| crystal | symmetry | theory | DOS-weighted average of E − EF over occupied S 3p states [eV] |
|---|---|---|---|
| BiCu2S3 | Fdd2 | r2SCAN | -3.46 |